Within optB88-vdW, the (0001) surface of MnIr2Al4 [R-3m] (20.1 Å film) is found to have a WF of 4.1 eV.

Within DFT (r2SCAN), the (100) surface of Hf2CoGe2 [P4/mbm] (6.2 Å film) is found to have a WF of 4.0 eV.

Within DFT (PBEsol), Rb₂CaCl₂I₂ (100) [I4/mmm, No. 139] (t_film = 8.0 Å) is found to have a surface formation energy of 0.2 J m⁻².

Within hybrid DFT (HSE06), a N dopant on an O site (N(O)) (next to 2 Al, 1 Fe and 1 Mg) in MgFeAlO₄ [Imma, No. 74] (sublattice concentration 1/16) (remark: doubtful: it includes the strain energy of another functional's geometry) is found to have an energy of substitution of 5.2 eV.